Compound & Space group & Case & Functional & Remark & Result & lab value \\
\hline
AlAs (aluminum arsenide) & - & (110)-oriented film, thickness ~12 Å, Sb replacing the outermost As atoms & HSE06@PBE & - & calculated energy gap 1.11 eV & - \\
monoclinic In$_2$Al$_2$N$_3$As(010) & Cm & film thickness 7.0 Å & PET-MAD-S 1.6+D3(BJ) (machine-learned potential) & - & E$_{surf}$ 1.07 J m-2 & - \\
3R-LaCuO$_2$ & - & neutral missing copper atom, 32-atom supercell & DFT-PBEsol & - & average outward breathing displacement of the defect's nearest neighbours 0.194 Å; maximum displacement of a host atom from its unrelaxed position 0.194 Å & - \\
trigonal Na$_3$Cl$_2$I & P$\bar{3}$m1 & - & DFT-PBE & - & a 4.227 Å; c-axis length 10.35 Å; D$_{calc}$ 2.767 g/cc; ⟨d$_{NN}$⟩ 2.950 Å; smallest interatomic separation 2.906 Å & - \\
FeGa2S4 & - & Cu substituting for Fe in a sheet, 1 in 4 & DFT-PBEsol & - & a 3.605 Å; vertical distance between the top and bottom atoms 9.094 Å; ⟨d⟩ from the doped site to its 6 NNs 2.419 Å; ΔA$_{atom}$/A$_{atom}$ 0.152 % & - \\
tetragonal TiCoNiSi$_6$(100) & I4mm & film thickness 3.7 Å & DFT-PBE & - & work function Φ 4.67 eV & - \\
cubic Sc$_4$Ir$_7$Si$_6$ & Im$\bar{3}$m & hafnium on the scandium site, 1 out of 8 & PET-OMat-S (machine-learned potential) & - & substitutional energy 0.09 eV & - \\
trigonal Rb$_2$SnF$_6$ (rubidium hexafluorostannate) & P$\bar{3}$m1 & (11$\bar{2}$0)-oriented surface, film thickness 9.3 Å & hybrid DFT (HSE06) & - & IP 9.85 eV & - \\
monoclinic Ca$_2$GeO$_4$ (calcium orthogermanate) & P2$_1$/c & nitrogen on the oxygen site (site 2 of 4), 1 out of 16 & PW91 & - & calculated maximum gap around the Fermi energy 2.931 eV & - \\
tetragonal TaNb$_2$Ru$_9$ & P4/mmm & neutral missing ruthenium atom (site 3 of 4), 24-atom supercell & revPBE & - & electronic density of states near the Fermi level (within about 0.4 eV) 1.159 states/eV per atom & - \\
epsilon-GaTe & P-6m2 & - & PBEsol+D3 & doubtful: it includes the strain energy of another functional's geometry & formation energy from the elements -0.31 eV/atom & GaTe (C2/m): formation enthalpy = -78.8 kJ/mol, or -0.40835 eV/atom (298 K, calorimetry) \\
tetragonal TaMoN(100) & P4/nmm & film thickness 4.6 Å & DFT-PBE & - & ⟨d$_{NN}$⟩ 2.058 Å; geometric slab thickness excluding atomic radii 3.087 Å; smallest interatomic separation 1.995 Å & - \\
Pb4S3Se & R-3m & (10-10) surface, 6.2 Å film & revPBE & - & E$_{vac}$ − E$_{CBM}$ 4.07 eV & - \\
orthorhombic BaSrZn$_2$O$_2$S$_2$(010) & Amm2 & film thickness 9.6 Å & DFT-PBEsol & - & E$_{vac}$ − E$_{CBM}$ 2.72 eV & - \\
Sc2SeS2 & - & sheet & DFT-PBEsol & - & IP 6.41 eV & - \\
monoclinic In$_2$Ga$_3$AlSbAs$_5$ & Cm & - & PET-OMat-S (machine-learned potential) & - & volume 26.7 Å^3/atom & - \\
orthorhombic GaAlP$_2$(110) & Pmc2$_1$ & film thickness 10.0 Å & HSE06@PBE & - & IP 5.93 eV & - \\
tetragonal CdAg$_5$In$_2$ & I4/mmm & - & DFT (r2SCAN) & - & volume 18.8 Å^3/atom & - \\
orthorhombic MgHf$_2$O$_5$(001) & Cmcm & film thickness 10.5 Å & DFT-PBE & - & E$_{vac}$ − E$_{CBM}$ 1.87 eV & - \\
L10 PdAu & P4/mmm & (110) surface, 12.0 Å film & DFT (r2SCAN) & - & work function Φ 5.30 eV & - \\
orthorhombic VW & Cmmm & titanium on the vanadium site, doped with 12.5% titanium & DFT-PBE & - & a 3.115 Å; cell length b 4.464 Å; c-axis length 4.315 Å; ⟨d⟩ from the doped site to its 8 NNs 2.718 Å; relative change in volume per atom 1.097 % & - \\
WSSe & P3m1 & - & PET-MAD-S 1.6+D3(BJ) (machine-learned potential) & - & volume 19.3 Å^3/atom & - \\
TlPb & - & (11$\bar{2}$0)-oriented film, ~10 Å thick ({110} of the parent cubic lattice) & DFT (LDA) & - & electronic density of states near the Fermi level (within about 0.2 eV) 0.416 states/eV per atom & - \\
rhombohedral Cd$_3$ZnTe$_3$Se & R3m & - & PET-OMAD-S (machine-learned potential) & - & volume 31.0 Å^3/atom & - \\